DFT-PBE predicts that Ge1 Mg1 N2(11-20) (space group P3m1, No. 156) (9.6 Å thick) has an electron affinity of 4.01 eV.